Calculated properties

ordered Sr₀.₅Ca₀.₅InSn₄ (C2/m, No. 12) by optB88-vdW (remark: doubtful: it includes the strain energy of another functional's geometry) => energy of mixing from SrInSn4 and CaInSn4 in the Immm structure 2.790 meV/atom